the reactant complex of the gas-phase protolysis InCl3 + CH3CH(CH3)OH → In(CH3CH(CH3)O)Cl2 + HCl, singlet by ωB97X-D3(BJ) -> H-Cl distance (bond that the reaction forms) 2.93 Å, H-Cl Mayer bond order (bond that the reaction forms) 0.00
diamond-cubic Ge (space group Fd-3m, no. 227), Be_{Ge}, at the measured lattice, charge -2, Td symmetry, local vibrational mode: the only one, 3-fold degenerate by RPBE -> harmonic wavenumber (64-site cell, one k-point) 569 cm-1